Task: estimate the HSE06 hybrid DFT result for Si on Ga's site with added H near the interface of Al2O3 on GaN(0001) (0.9 Å deep in GaN, interface 1, Ga-face (0001) GaN/Al2O3) (remark: one site in one model; the passivant doesn't stay bonded at the defect; this method missed its lab check).
Answer: isotropic part of the 1H hyperfine tensor at the atom with the largest spin, charge state +1 1263.3 MHz